DFT results

monoclinic ZrO2, Ge atom occupying a Zr lattice site adjacent to an Y atom occupying a Zr lattice site (GeZr–YZr), charge 0, spin 1/2, about C1 symmetry, nucleus: Ge with 6 O at 1.86 to 2.02 Å, part of the defect, 2.87 Å from the atom with the most spin / HSE06 (remark: a lower, rearranged state exists; the isotropic part lacks core polarization) / isotropic hyperfine coupling A_iso of the ⁷³Ge nucleus 5.20 MHz / uniaxial part (A∥ − A_iso)/2 of the Ge-73 hyperfine tensor 0.20 MHz
diamond-cubic Ge, W at a substitutional site (WGe), at the measured lattice, charge -1, spin 1/2, about D2d symmetry, nucleus: Ge with 4 Ge at 2.45 Å, 6.17 Å from the atom with the most spin, mean of 4 alike / PBEsol on HSE06 geometries (remark: the isotropic part lacks core polarization) / isotropic hyperfine coupling A_iso of the ⁷³Ge nucleus -1.57 MHz / uniaxial part (A∥ − A_iso)/2 of the Ge-73 hyperfine tensor -0.24 MHz
hexagonal GeO2, Al atom occupying a Ge lattice site adjacent to an O vacancy (AlGe–VO), charge 0, spin 1/2, about C1 symmetry, nucleus: Ge with 3 O at 1.76 to 1.78 Å, with the most spin / HSE06 (remark: the isotropic part lacks core polarization) / isotropic hyperfine coupling A_iso of the ⁷³Ge nucleus -645 MHz / uniaxial part (A∥ − A_iso)/2 of the Ge-73 hyperfine tensor -22.3 MHz
4H-SiC (P63mc), F on C's site next to Ge on Si's site, 4H polytype, charge 0, spin 1/2, on the hexagonal site of Si and the quasi-cubic site of C, about C1 symmetry, nucleus: Ge with 3 C at 1.95 to 2.06 Å, part of the defect, 3.53 Å from the atom with the most spin / PBEsol on HSE06 geometries (remark: rough, as it's sensitive to the k-mesh; the isotropic part lacks core polarization) / isotropic hyperfine coupling A_iso of the ⁷³Ge nucleus -6.79 MHz / uniaxial part (A∥ − A_iso)/2 of the Ge-73 hyperfine tensor -0.42 MHz
zinc-blende SiGe, Ni atom occupying a Si lattice site (NiSi), an ordered alloy, charge +1, spin 1/2, about C3v symmetry, nucleus: Ge with 1 Ni at 2.31 Å and 3 Si at 2.41 Å, 2.31 Å from the atom with the most spin / DD-PBE0 on HSE06 geometries (remark: sensitive to the k-mesh; rough, as it's sensitive to the k-mesh; the isotropic part lacks core polarization) / isotropic hyperfine coupling A_iso of the ⁷³Ge nucleus -58.7 MHz / uniaxial part (A∥ − A_iso)/2 of the Ge-73 hyperfine tensor -8.54 MHz
bixbyite In2O3 (Ia-3), Ge on In's site next to Zn on In's site, charge +1, spin 1/2, on the In site with 6 O at a mean 2.18 Å and the In site with 6 O at a mean 2.19 Å, about C1 symmetry, nucleus: Ge with 6 O at 1.89 to 1.98 Å, part of the defect, 5.23 Å from the atom with the most spin / PBEsol on HSE06 geometries (remark: a lower, rearranged state exists; the isotropic part lacks core polarization) / isotropic hyperfine coupling A_iso of the ⁷³Ge nucleus 0.75 MHz / uniaxial part (A∥ − A_iso)/2 of the Ge-73 hyperfine tensor -0.02 MHz